Calculated properties

Li2TaNbO6 (R-3) (+0.5% uniaxial strain along [11-20]) was studied in DFT-PBEsol (remark: doubtful), where its mean electron mass equals 0.60 m_e.

GaAl5As6 (P3m1) was studied in DFT-PBEsol, where its mean electron mass equals 0.09 m_e.

Within GFN1-xTB (tight binding), monoclinic B2NP (Cm) (biaxially strained by +0.75% in the (001) plane) is found to have a mean electron mass of 0.78 m_e.

Within DFT-r2SCAN, hexagonal potassium antimonide (K3Sb) (P63/mmc) (under an applied pressure of 1 GPa) is found to have a mean electron mass of 0.18 m_e.

monoclinic cadmium gallium tin oxide Cd3Ga2SnO8 (Cm) (biaxially strained by +2% in the (100) plane) was studied in DFT-PBE, where its mean electron mass equals 0.13 m_e.

Within DFT-r2SCAN, cubic tin scandium tantalum oxide Sn2ScTaO6 (Fm-3m) (under an applied pressure of 5 GPa) is found to have a mean electron mass of 0.26 m_e.

monoclinic BiCaScSe2Te2 (P2/m) was studied in revPBE (remark: doubtful), where its mean electron mass equals 0.47 m_e.

Within DFT-PBEsol, monoclinic cesium indium selenide CsInSe3 (P21/c) is found to have a mean electron mass of 0.43 m_e.

Within WC, rhombohedral ordered Cd0.5Zn0.5S0.5Se0.5 (R3m) is found to have a mean electron mass of 0.10 m_e.

orthorhombic lead cadmium selenide PbCd4Se5 (Imm2) was studied in DFT-PBE, where its mean electron mass equals 0.84 m_e.

Within DFT-PBE, orthorhombic ordered Al0.75Ga0.25Sb0.5As0.5 (Fmm2) (remark: doubtful) is found to have a mean electron mass of 0.06 m_e.

tetragonal ordered Sc0.5Al0.5N (P4/mmm) (shear strain of +3% between the [100] and [001] directions) was studied in vdW-DF-C09, where its mean electron mass equals 0.22 m_e.